EAM (force field) gives NiCuAl4 (space group P-3m1) (remark: doubtful: it relaxed to a cell whose proportions differ from the given one's by over 8%; without LO-TO splitting) a highest Γ-point phonon frequency of 299 cm-1. rVV10 gives MgSc2Hf (space group #166) (remark: doubtful: it includes the strain energy of another functional's geometry) a ΔH_f of 0.01 eV per atom. MACE-MPA-0+D3(BJ) (machine-learned potential) gives Ag2TlAlS4 (space group #82) a polycrystalline shear modulus in the Voigt-Reuss-Hill approximation of 12.23 GPa, a Young's modulus (Voigt–Reuss–Hill average) of 34.24 GPa, a C11 of 67.80 GPa, a C12 of 55.61 GPa, a C13 of 53.04 GPa and a C33 of 60.11 GPa. r2SCAN predicts that HMgOF (space group #31) has a ΔH_f of -2.64 eV per atom. HSE06 predicts that ScMoO2(11-20) (space group #166) (10.6 Å thick film) has a calculated band gap of 0.00 eV. HSE12s predicts that Ba2MgAs2(100) (space group #36) (9.1 Å thick film) has a calculated band gap of 0.97 eV. r2SCAN predicts that WMo2Ge6(010) (space group #71) (8.2 Å thick film) has a surface energy of 1.55 J/m². TASK predicts that Ra2TeH2 (space group #139) (remark: doubtful) has a harmonic mean of the directional hole effective masses of 1.685 m_0.